Computed values

With rev-vdW-DF2, we obtain for a bilayer of GaSe-type GaInSe2 (Se-In-Ga-Se from the bottom) on GaSe-type GaInSe2 (Se-Ga-In-Se from the bottom) sliding from AbbA BccB to AbbA CaaC stacking (sites lettered from the bottom, anions in capitals) (remark: the same calculation in r2SCAN+rVV10 missed its lab check; sensitive to the choice of valence shells) a shear domain wall thickness in the FK model of 3.85 nm.
Calculations on a parallel-stacked WSi2N4 bilayer on the sliding path from AbBcBbA BcCaCcB to AbBcBbA CaAbAaC stacking (under a vertical pressure of 4 GPa, sites lettered from the bottom, anions in capitals) with rev-vdW-DF2 (remark: the same calculation in r2SCAN+rVV10 missed its lab check) yield a shear domain wall thickness in the FK model of 5.03 nm.